First-principles data

Ga2Au2Sr (space group P4/nmm, #129) was studied in DFT (PBEsol), where its volume per atom equals 20.9 Å3/atom.